At the r²SCAN+rVV10 level, BaSnSb (P4/nmm) shows an electrons per atom (filled shells, Ba 5p) of 6.0, a band centre from the Fermi level (filled shells, Ba 5p) of -13.40 eV, an electrons per atom (filled shells, Sn 5s) of 1.7, a band centre from the Fermi level (filled shells, Sn 5s) of -6.92 eV, an electrons per atom (filled shells, Sn 5p) of 2.6 and a band centre from the Fermi level (filled shells, Sn 5p) of -2.26 eV.
According to r²SCAN+rVV10, C₁₅H₁₁F₂NO (P1̄) has an electron mass (at 3° from the normal to the ac plane) of 3.9 m_e, an electron mass (at 11° from a) of 6.9 m_e and an electron mass (at 11° from the normal to the ab plane) of 20 m_e.
According to r²SCAN+rVV10, C₁₂H₈BrCuN₂ (P1̄) has a mean Bader charge (N) of -1.32 e, a mean Bader charge (H) of 0.09 e, a mean Bader charge (Cu) of 0.68 e, a mean Bader charge (C) of 0.16 e and a mean Bader charge (Br) of -0.65 e.
At the r2SCAN meta-GGA level, LaPd₂Sn₃ (Pbcm) shows a plasma frequency of 3.36 eV, a rms Fermi velocity of 5.31 ×10⁵ m/s, a resistivity times mean free path of 24.5 ×10⁻¹⁶ Ω m², a lowest plasma frequency of 2.35 eV, a highest plasma frequency of 3.80 eV and a resistivity times mean free path along best axis of 19.8 ×10⁻¹⁶ Ω m².